DFT results

PdIn$_{2}$ intermetallic (Immm, No. 71) by LDA => calculated band gap 0.00 eV